At the GGA-PBEsol level, Al1 N2 Sc1 (P$\bar{4}$m2) (under biaxial strain of -0.75% in the (100) plane) shows a lowest zone-center optical phonon frequency (negative if imaginary) of 267.4 1/cm, a mean phonon thermal conductivity κ$_{ph}$ at a temperature of 300 K of 83.31 W m⁻¹ K⁻¹, a lattice thermal conductivity perpendicular to the c axis at room temperature of 97.14 W m⁻¹ K⁻¹, a c-axis lattice thermal conductivity at room temperature of 55.66 W m⁻¹ K⁻¹ and an average lattice thermal conductivity of the isotopically pure crystal at room temperature of 83.38 W m⁻¹ K⁻¹.
According to LDA (VWN), Mo3 Ti1 (P2/m) has a density of states within about 0.2 eV of the Fermi energy of 0.788 states/eV per atom and an avg. Fermi velocity v$_{F}$ of 4.730 10⁵ m/s.